Computed values

## lone silver atom on a free-standing one-layer h-BN membrane with a 21.8° pentagon/heptagon tilt grain boundary of the N-N bonded type
RPBE on r2SCAN+rVV10 geometries results
remark: the same calculation in r2SCAN+rVV10 missed its lab check
E_ads at the most favorable site, referenced to the isolated atom, positive for binding: -0.21 eV
ETS (through-sheet penetration, free atom = 0): 5.07 eV
energy at the most stable site relative to an adatom on the pristine sheet: -0.02 eV
relative energy of the pass-through transition state (zero: adatom on pristine sheet): 4.84 eV

## oxygen vacancy (V_O) in amorphous indium gallium oxide with In:Ga = 3:1, first shell of O site = 3 In, mean, n = 5 sites
HSE06 results
remark: a learned potential made the glass; not checked against measurements
lowest single-hop migration barrier of the vacancy in charge state +2: 0.45 eV

## bare TiN(100) slab, reaction HBpin → C6H12BO2* + H* (by C-H scission, on the surface's metal atoms; HBpin = pinacolborane), 1.16 nm² supercell, gas pressure 10 Pa
transition-state theory on optB88-vdW//r2SCAN+rVV10 results
remark: r2SCAN+rVV10 missed its lab check on sticking probabilities; with estimated vibrations
log10 of the rate constant from the adsorbed state in s⁻¹ at 250 °C: -6.6

## clean amorphous HfO₂ surface, reaction Hf(NMe2)4 → Hf(NMe2)3* + NMe2* (dissociative adsorption), 1.19 nm² surface cell
r2SCAN+rVV10 results
remark: one patch of a glass that a learned potential made
ε_HOMO of the starting slab relative to the vacuum level: -7.09 eV
slab LUMO energy relative to vacuum before the reaction step: -2.84 eV
change in the cell's outward dipole (with the products adsorbed, from the surface before the step): 0.95 e Å

## HfO₂(1̄11) (monoclinic, fluorinated surface, 18.3 F/nm²), reaction Hf(C2H5)* + F* + C2H6(g) → Hf(C2H5)2* + HF(g) at a top Hf atom (originally bonded to already come out onto the surface, 6.3 Å from its site, and has 6 F), rebuilt surface geometry, in-plane cell area 1.31 nm²
rev-vdW-DF2//r2SCAN+rVV10 results
remark: not checked against measurements; the surface has many rebuilt forms, and lower ones may exist; the surface is metastable, as it has a lower form
reaction energy of the ligand's uptake: 2.45 eV

## dissociative electron attachment to gas-phase PF₅ yielding PF₄⁻ + F
CCSD(T)//ωB97X-D3(BJ) results
remark: not checked against measurements
thermochemical reaction threshold ΔE(0 K): 2.66 eV

## first transition state in the aqueous oxidation of the Si-H bond of Si-H on the dimer of a nine-atom cage cut from Si(100) and capped with H (a cluster model of silicon) by HO2⁻, 3 further explicit waters, etchant at 1 mol/L, multistep oxidation; at this point: Si-O forms
ωB97M-V/SMD//B3LYP-D4 results
Wiberg bond order (WBO) of the silicon–hydrogen bond to the leaving group: 0.93
q_IAO(central Si): 0.21 e
IAO atomic charge on the departing H atom: -0.10 e
Wiberg bond index of the forming Si–O bond: 0.15

## gaseous 2,4-dimethyl-1,3-pentadiene (Hdmpd), C atom (bonded to H and 2 C), molecule in vacuo
r2SCAN+rVV10 results
interatomic distance between bonded C and H atoms: 1.09 angstrom
minimum C–C bond length: 1.34 angstrom
longest C–C bond length: 1.46 angstrom

## a-In–Ga–Zn–O with cation ratio In:Ga:Zn = 3:1:1, O atom (neighbours Ga at 1.91 Å (which has 4 O), In at 2.16 Å (5 O), In at 2.18 Å (6 O), In at 2.33 Å (6 O); 2.5 Å from the defect) at an O vacancy (charge 0; the missing O was bonded to 3 In and 1 Ga; nearest metals In at 2.1 Å, In at 2.1 Å, Ga at 2.2 Å, In at 2.4 Å and In at 2.6 Å)
LAK on r2SCAN geometries results
remark: such values missed their lab check; a learned potential made the glass; it may ionize in a larger cell
¹⁷O NMR quadrupolar coupling parameter C_Q: 2.18 MHz
asymmetry ηQ of the quadrupole coupling tensor: 0.38

## rutile TiO₂ with 2 Ti replaced by Al and 1 oxygen vacancy in a supercell of 16 formula units, most stable of the arrangements considered, (100) epilayer, +1% equibiaxial strain, symmetry P1, directions of the ideal rutile lattice, one domain at 0 K, strain held constant
r2SCAN+rVV10 with PBEsol's Born charges and ε∞ results
remark: this method missed its lab check; the rutile cell can't hold a distortion that may lower it; the cell is polar, so this may be a frozen ferroelectric's response; undoped rutile TiO2 comes out much too soft
ΔD/(ε0 ΔE) normal to the film between E = ±1 MV/cm: 92.3
out-of-plane induced polarization at 1 MV/cm (stiffer sense): 7.79 μC/cm2
energy stored per unit volume at a through-thickness field of 1 MV/cm of the stiffer polarity: 3.71 J/cm³

## nickel monoaluminide (NiAl) [Pm3̄m], substitutional Pt impurity at the Ni site
optB86b-vdW on r2SCAN geometries results
remark: not checked against measurements
dissolution energy of Pt with elemental bulk Pt and Ni as reference states: -0.47 eV

## α-cristobalite SiO2(101) with 4.9 single silanols per nm², band of the bend of OH bonded to Si (mixed with the motion of the slab's own bonds; the higher in wavenumber of 2 such; one mode per cell) at the reacting site before the step O-H* + Si(nPr)Cl3 → O-SiCl3* + C3H8, 1.6 nm² cell
r2SCAN+rVV10 results
remark: not checked against measurements
integrated IR absorption intensity per cell, polarised along the surface normal: 6.1 km/mol

## cyclo[CH₂CHCHCHCHCH] adsorbed on MoSi₂(112), tetragonal polymorph, Si-terminated
r2SCAN+rVV10//rev-vdW-DF2 results
remark: the same calculation in rev-vdW-DF2 missed its lab check
formation energy relative to CH₄(g) and H₂(g): 5.96 eV

## porous organosilicate glass (SiCOH) with two methyl groups to three Si (modelled as Si27C18O45H54), reaction Si-O + NH3 → Si-NH2 + H-O of one molecule with one Si-O bond, at one 1.62 Å bond picked as typical, with the attacked Si bonded to 3 O and 1 C, and the leaving O to 2 Si at an angle of 152° to the bond, before the molecule comes
r2SCAN+rVV10 results
remark: the glass is a bond-switching model
Bader charge on the attacked Si atom: 3.16 e
Bader charge on the leaving O atom: -1.65 e

## zinc-blende SiGe, substitutional Mn impurity at the Si site, atomically ordered alloy, net magnetization 2 μB/cell (q = +1), 3 μB/cell (q = 0)
HISS results
remark: may be a broken-symmetry spin state; such values missed their lab check
full width at half maximum of the emission band at 0 K for electron capture at charge +1: 0.11 eV

## aqueous conversion of [VO(C2H5NO2)(OH)2(H2O)2]⁺ (distorted octahedral, singlet, ligand bound by 1 carboxyl O, protonated at amine N) to [VO(C2H5NO2)(OH)2]⁺ (tetrahedral, singlet, ligand bound by 1 carboxyl O, protonated at amine N), balanced by liquid water; ligand, in any protonation state: glycinate
r2SCAN-D4/SMD//B3LYP-D4 with no outer waters results
remark: not checked against measurements
standard Gibbs energy change (ΔG°, 25 °C): -1.5 kJ/mol